[GGA-PBE] scheelite-type KO₄I: static k value = 6 [experiment: static permittivity 5.09 (scheelite structure, polycrystal, 298 K)]
[PET-OMat-S (machine-learned potential)] orthorhombic Cu₃Cl₂Br [#71]: lowest zone-centre optic mode frequency (negative when imaginary) = -47.88 1/cm
[RPBE] MgCdGe2P4 [I-4], +2.4% biaxial strain in the (001) plane: CBM effective mass = 0.11 mₑ
[DFT-LDA] WMo3N4 [P3m1], P3m1 order with 6% unlike pairs: atomic volume = 10 Å³ per atom
[PET-OMat-S+D3(BJ) (machine-learned potential)] trigonal ordered W₀.₅Mo₀.₅Se₁.₂₅Te₀.₇₅ [#156]: atomic volume = 22 Å³ per atom
[EAM (force field)] bcc Mo: incompressibility = 261 GPa [experiment: bulk modulus 272 GPa]
[GFN1-xTB (tight binding)] 33R-SiC [R3m]: directionally averaged hole effective mass (harmonic mean) = 0.921 mₑ [experiment: SiC (phase not stated): hole mass 1 m_e (mean value)]
[r²SCAN] rhombohedral Ni₃Fe [#166]: density of states N(E) averaged over approximately EF ± 0.2 eV = 0.943 states/eV per atom, average Fermi velocity = 3.447 10⁵ m/s, electron spin polarization in an energy window around EF = -70.58 %, largest on-site spin moment = 2.922 Bohr magnetons [experiment: Ni3Fe (Cu3Au type (L1_2), Pm-3m): ordered moment 2.97 μB (for Fe, 298 K, neutron diffraction and magnetization)]